Simulation summary

At the hybrid DFT (HSE06) level, Li2MgI4 (No. 10) shows a calculated bandgap energy of 3.4 eV.
According to HLE17, KAlSe2 (I4/mcm) (-2.4% biaxial strain in the (001) plane) (remark: doubtful) has a hole eff. mass (directional harmonic avg.) of 1.416 m_0.